Computed values

With r²SCAN+D3(BJ), we obtain for NiNb2S4Se2 [C2/m] (+1.2% shear strain between [001] and [010]) an average nearest-neighbor distance of 2.341 Å, a minimum first-shell distance around S of 2.173 Å and a maximum distance from S to its first-shell neighbors of 2.599 Å.

Calculations on WSTe [No. 10] (in the TiSTe lattice) with r²SCAN+rVV10 yield an average nearest-neighbor distance of 2.552 Å and an average first-shell bond length around the W site of 2.451 Å.